DFT results

oxygen dangling bond (two hafnium neighbors) with added hydrogen close to the interface of amorphous HfO₂ on single-layer WSe₂, at a depth of 1.6 Å in amorphous HfO₂ from interface 1
functional: HSE06+D3(BJ)
remark: one site in one model; shallow levels aren't counted; a lower structure may be missing
most stable charge state from VBM to CBM of ML WSe₂: 0.00 e